First-principles data

a SiH/WSe2 van der Waals heterostructure was studied in HSE06 with r2SCAN's spin-orbit shift, where its calculated bandgap of the bottom layer equals 1.720 eV and its calculated bandgap of the top layer equals 2.907 eV.
Within HSE06 with r2SCAN's spin-orbit shift, a MoxW1−xS2 (x = 0.75)/GaSe van der Waals heterostructure is found to have a calculated bandgap of the bottom layer of 2.983 eV and a calculated bandgap of the top layer of 2.064 eV.
Within HSE06 with r2SCAN's spin-orbit shift, WSeTe on HfSe2 (remark: unreliable, as it has next to no gap) is found to have a calculated bandgap of the bottom layer of 1.132 eV and a calculated bandgap of the top layer of 1.493 eV.
a ZrNBr/MoSi2N4 van der Waals heterostructure was studied in HSE06 with r2SCAN's spin-orbit shift, where its calculated bandgap of the bottom layer equals 2.396 eV and its calculated bandgap of the top layer equals 2.579 eV.
Within HSE06 with r2SCAN's spin-orbit shift, a GaSe/SnS2 van der Waals heterostructure is found to have a calculated bandgap of the bottom layer of 2.457 eV and a calculated bandgap of the top layer of 2.983 eV.
Within HSE06 with r2SCAN's spin-orbit shift, a MoSeS/SnSe2 van der Waals heterostructure is found to have a calculated bandgap of the bottom layer of 1.452 eV and a calculated bandgap of the top layer of 1.938 eV.
a PdS2/MoSTe van der Waals heterostructure was studied in HSE06 with r2SCAN's spin-orbit shift, where its calculated bandgap of the bottom layer equals 1.490 eV and its calculated bandgap of the top layer equals 2.214 eV.
Within HSE06 with r2SCAN's spin-orbit shift, a PtSeTe/PtSSe van der Waals heterostructure is found to have a calculated bandgap of the bottom layer of 2.111 eV and a calculated bandgap of the top layer of 1.131 eV.
a WS2/ZrS2 van der Waals heterostructure was studied in HSE06 with r2SCAN's spin-orbit shift, where its calculated bandgap of the bottom layer equals 1.981 eV and its calculated bandgap of the top layer equals 2.044 eV.
a SnSe/SnS van der Waals heterostructure was studied in HSE06 with r2SCAN's spin-orbit shift, where its calculated bandgap of the bottom layer equals 2.126 eV and its calculated bandgap of the top layer equals 1.510 eV.
a MoSeS/In2Se3-oct van der Waals heterostructure was studied in HSE06 with r2SCAN's spin-orbit shift, where its calculated bandgap of the bottom layer equals 1.504 eV and its calculated bandgap of the top layer equals 1.938 eV.
a MoxW1−xS2 (x = 0.5)/HfSe2 van der Waals heterostructure was studied in HSE06 with r2SCAN's spin-orbit shift, where its calculated bandgap of the bottom layer equals 1.132 eV and its calculated bandgap of the top layer equals 2.051 eV.